Simulation summary

Formula; Space group; System; Method; Remark; Result
SnGe₃TeSe₃; Pm; +2.4% biaxial strain in the (001) plane, other dimensions held; rVV10; doubtful; mean electron mass 0.26 m_e
In₅Al₃N₈; C2/m; -; r2SCAN; -; mean distance from the In site to its 6 nearest neighbours 2.295 Å